Calculated properties

crystal  case  method  remark  shortest bond from adsorbate B to surface Cl [Å]  largest change in B-H bond length on adsorption [Å]
BH3 adsorbed on Cl-terminated Si(100)-(2×1) with one Cl per dimer atom  coverage 0.85 per nm², intact  r²SCAN+rVV10  at best metastable, as a reacted form is lower in r2SCAN+rVV10  2.13  0.016